Simulation summary

Task: estimate the GGA-PBE result for hexagonal TiSiO₄ (space group P6₃mc) (under biaxial strain of -0.5% in the (0001) plane).
Answer: strain energy per atom 0.470 meV/atom and average in-plane normal stress (+ tensile, − compressive) -0.706 GPa

Task: estimate the GFN1-xTB (tight binding) result for orthorhombic Ga₄N₃P (space group Imm2).
Answer: volume 15 Å³/atom